At the LAK on r2SCAN geometries level, an In atom (bonded to 6 O; 3.57 Å from the defect) at interstitial H (charge +1; as a hydroxyl; nearest metals In at 2.6 Å, In at 2.7 Å, In at 2.7 Å, Zn at 2.8 Å and In at 2.9 Å) in amorphous oxide of In and Zn in the atomic ratio 2:1 (remark: such values missed their lab check, which had only other elements; a learned potential made the glass; includes a lasting rearrangement of the glass) shows a ¹¹⁵In quadrupolar coupling constant C_Q of -141 MHz.

At the HSE06 on r2SCAN geometries level, an In atom (bonded to 6 O at 2.15 to 2.41 Å) in amorphous In-Ga oxide (In:Ga = 2:1) (defect-free, quenched sample 8) (remark: such values missed their lab check, which had only other elements; a learned potential made the glass) shows a ¹¹⁵In quadrupolar coupling constant C_Q of -153 MHz.

According to HSE06 on r2SCAN geometries, an In atom (bonded to 5 O at 2.07 to 2.29 Å) in a-InGaZnO (In:Ga:Zn = 5:1:6) (defect-free, melt-quenched sample 5) (remark: such values missed their lab check, which had only other elements; a learned potential made the glass) has a ¹¹⁵In quadrupolar coupling constant C_Q of -258 MHz.

At the DFT (r2SCAN) level, an In atom (with a share of the trapped electrons; neighbours O at 2.19, 2.24, 2.40 and 2.50 Å; nearest metal Zn at 2.62 Å; 1.8 Å from the defect) at an O vacancy with one H 2.8 Å away (charge -1; as H on metal; the missing O was bonded to 2 In and 1 Zn; the metals nearest to the vacant site are In at 1.8 Å, Zn at 1.9 Å, In at 2.5 Å, Zn at 2.7 Å and In at 3.6 Å) in amorphous In-Zn oxide (In:Zn = 5:1) (remark: such values missed their lab check, which had only other elements; a learned potential made the glass; it may ionize in a larger cell; metals trap two of the electrons, and in HSE06 such forms are almost never as stable as charge +1; the sign means little, as η is near 1) shows a ¹¹⁵In quadrupolar coupling constant C_Q of 219 MHz and an asymmetry parameter η of the electric field gradient tensor of 0.86.

According to HSE06 on r2SCAN geometries, an In atom (bonded to 5 O and 1 H; to 6 O without the defect; 2.09 Å from the defect) at an O vacancy with one H 3.3 Å away (charge -1; as H on metal; the missing O was bonded to 1 In and 2 Ga; the metals nearest to the vacant site are In at 1.5 Å, Ga at 1.7 Å, Ga at 2.7 Å, Ga at 3.5 Å and In at 3.7 Å) in amorphous In-Ga oxide (In:Ga = 1:1) (remark: such values missed their lab check, which had only other elements; a learned potential made the glass; metals trap two of the electrons, and in HSE06 such forms are almost never as stable as charge +1) has a ¹¹⁵In quadrupolar coupling constant C_Q of 227 MHz.

According to HSE06 on r2SCAN geometries, an In atom (bonded to 6 O at 2.12 to 2.35 Å) in amorphous In-Ga-Zn oxide (In:Ga:Zn = 2:1:2) (defect-free, quenched sample 6) (remark: such values missed their lab check, which had only other elements; a learned potential made the glass) has a ¹¹⁵In quadrupolar coupling constant C_Q of 99 MHz.

According to HSE06 on r2SCAN geometries, an In atom (bonded to 6 O at 2.06 to 2.63 Å) in a-InGaZnO (In:Ga:Zn = 2:1:3) (defect-free, melt-quenched sample 3) (remark: such values missed their lab check, which had only other elements; a learned potential made the glass; the sign means little, as η is near 1) has a ¹¹⁵In quadrupolar coupling constant C_Q of 342 MHz.

According to DFT (r2SCAN), an In atom (bonded to 5 O; 2.86 Å from the defect) at an O vacancy (charge +2; the missing O was bonded to 1 In and 3 Zn; nearest metals Zn at 2.0 Å, Zn at 2.1 Å, Zn at 2.5 Å, In at 2.8 Å and In at 2.9 Å) in amorphous oxide of In and Zn in the atomic ratio 1:2 (remark: such values missed their lab check, which had only other elements; a learned potential made the glass; includes a lasting rearrangement of the glass; the sign means little, as η is near 1) has a ¹¹⁵In quadrupolar coupling constant C_Q of -161 MHz and an asymmetry parameter η of the electric field gradient tensor of 0.93.

According to LAK on r2SCAN geometries, an In atom (with a share of the trapped electrons; neighbours O at 2.07, 2.27, 2.30 and 2.46 Å; nearest metal Zn at 2.55 Å; 1.92 Å from the defect) at an O vacancy holding one H (charge -1; as H on metal; the missing O was bonded to 2 In and 2 Zn; nearest metals Zn at 1.7 Å, In at 1.9 Å, Zn at 2.2 Å, In at 2.4 Å and Zn at 3.3 Å) in a-InGaZnO (In:Ga:Zn = 3:1:1) (remark: such values missed their lab check, which had only other elements; a learned potential made the glass; it may ionize in a larger cell; metals trap two of the electrons, and in HSE06 such forms are almost never as stable as charge +1) has a ¹¹⁵In quadrupolar coupling constant C_Q of -465 MHz and an asymmetry parameter η of the electric field gradient tensor of 0.43.

At the DFT (r2SCAN) level, an In atom (bonded to 5 O; 2.81 Å from the defect) at interstitial H (charge +1; as a hydroxyl; nearest metals Ga at 2.7 Å, In at 2.7 Å, In at 2.8 Å, In at 2.9 Å and In at 3.0 Å) in a-InGaZnO (In:Ga:Zn = 4:1:1) (remark: such values missed their lab check, which had only other elements; a learned potential made the glass; includes a lasting rearrangement of the glass; the sign means little, as η is near 1) shows a ¹¹⁵In quadrupolar coupling constant C_Q of 209 MHz and an asymmetry parameter η of the electric field gradient tensor of 0.91.

At the HSE06 on r2SCAN geometries level, an In atom (bonded to 6 O at 2.06 to 2.36 Å) in amorphous oxide of In and Ga in the atomic ratio 1:2 (defect-free, melt-quenched sample 3) (remark: such values missed their lab check, which had only other elements; a learned potential made the glass) shows a ¹¹⁵In quadrupolar coupling constant C_Q of -302 MHz.

According to DFT (r2SCAN), an In atom (bonded to 6 O; 3.93 Å from the defect) at an O vacancy with one H 2.1 Å away (charge -1; as H on metal; the missing O was bonded to 1 Ga and 3 Zn; the metals nearest to the vacant site are Ga at 1.5 Å, Zn at 1.7 Å, Zn at 1.8 Å, Zn at 2.0 Å and Zn at 3.3 Å) in a-InGaZnO (In:Ga:Zn = 1:1:2) (remark: such values missed their lab check, which had only other elements; a learned potential made the glass; it may ionize in a larger cell; metals trap two of the electrons, and in HSE06 such forms are almost never as stable as charge +1) has a ¹¹⁵In quadrupolar coupling constant C_Q of -230 MHz and an asymmetry parameter η of the electric field gradient tensor of 0.51.

According to DFT (r2SCAN), an In atom (with a share of the trapped electrons; neighbours O at 2.15, 2.22 and 2.33 Å; nearest metal Zn at 3.01 Å; 2.03 Å from the defect) at an O vacancy with one H 4.0 Å away (charge -1; as H on metal; the missing O was bonded to 2 In and 1 Ga; the metals nearest to the vacant site are Zn at 1.7 Å, In at 2.0 Å, In at 2.5 Å, Zn at 3.0 Å and Ga at 3.5 Å) in amorphous InGaZnO4 (cooled at 270 K/ps) (remark: such values missed their lab check, which had only other elements; a learned potential made the glass; it may ionize in a larger cell; metals trap two of the electrons, and in HSE06 such forms are almost never as stable as charge +1) has a ¹¹⁵In quadrupolar coupling constant C_Q of 234 MHz and an asymmetry parameter η of the electric field gradient tensor of 0.67.

According to DFT (r2SCAN), an In atom (bonded to 6 O at 2.11 to 2.31 Å) in amorphous oxide of In and Ga in the atomic ratio 3:1 (defect-free, melt-quenched sample 8) (remark: such values missed their lab check, which had only other elements; a learned potential made the glass) has a ¹¹⁵In quadrupolar coupling constant C_Q of 127 MHz and an asymmetry parameter η of the electric field gradient tensor of 0.35.

At the HSE06 on r2SCAN geometries level, an In atom (bonded to 6 O at 2.09 to 2.30 Å) in a-InGaZnO (In:Ga:Zn = 2:3:1) (defect-free, melt-quenched sample 8) (remark: such values missed their lab check, which had only other elements; a learned potential made the glass) shows a ¹¹⁵In quadrupolar coupling constant C_Q of -290 MHz.

At the HSE06 on r2SCAN geometries level, an In atom (bonded to 6 O; 3.16 Å from the defect) at interstitial H (charge -1; as H on metal; nearest metals In at 1.8 Å, In at 2.2 Å, Zn at 2.8 Å, In at 3.2 Å and Ga at 3.4 Å) in a-InGaZnO (In:Ga:Zn = 3:2:1) (remark: such values missed their lab check, which had only other elements; a learned potential made the glass; usually not the lowest form at this charge) shows a ¹¹⁵In quadrupolar coupling constant C_Q of 164 MHz.